Computed values

sodium iron silver oxide Na₆Fe₅Ag₂O₁₀ (space group P1) by PBE+U → largest local magnetic moment (spin contribution) 3.730 Bohr magnetons
gallium sulfide GaS, freestanding sheet by PET-MAD-S 1.6 (machine-learned potential) (remark: without LO-TO splitting) → highest-frequency Γ mode without LO–TO splitting 365 1/cm
Li3SeS2 (space group P4/mmm), at 20 GPa by DFT-PBEsol → electronic DOS in a window of about ±0.2 eV centered on the Fermi energy 0.225 states/eV per atom
alpha-quartz SiO₂, (0001) plane strained biaxially by +2.4%, remaining dimensions unchanged by DFT-PBE → calculated band-gap energy 5.51 eV [expt.: unstrained SiO2 (quartz, P3121): band gap = 9.0 eV (approximate)]
ZrGe3Si2N8 (space group Pm) by PET-MAD-S 1.6 (machine-learned potential) → lowest optical-branch frequency at the BZ center (negative for an imaginary mode) 74.59 1/cm
nickel cobalt silicide NiCo₃Si₈ (space group Cmmm) by WC → electronic DOS in a window of about ±0.4 eV centered on the Fermi energy 0.272 states/eV per atom
NaTi2Ni6O13 (space group R-3) by PBE+U → lattice constant a 7.691 Å, unit-cell edge length c 13.93 Å
cesium copper selenide Cs₃Cu₈Se₆ (space group C2/m), (001)-plane biaxial strain: +1% by DFT-PBEsol → strain energy 0.991 meV atom⁻¹, ⟨σ∥⟩ (tension positive) 0.869 GPa
calcium magnesium platinum oxide CaMgPt₆O₈ (space group Pm3̄) by DFT-PBE → heat of formation -0.95 eV atom⁻¹
ordered AlTe₀.₂₅Se₀.₂₅S₀.₅ (space group P3m1), (0001)-plane biaxial strain: +0.5% by hybrid DFT (HSE06) → calculated direct gap Eg,dir 1.945 eV
Zr3NbO8 (space group Pmm2) by MACE-MPA-0 (machine-learned potential) (remark: without LO-TO splitting) → highest-frequency Γ mode without LO–TO splitting 650 1/cm
AlCu (space group P63/mmc), on the lattice of SnCu by MACE-MPA-0 (machine-learned potential) (remark: without LO-TO splitting) → highest-frequency Γ mode without LO–TO splitting 199 1/cm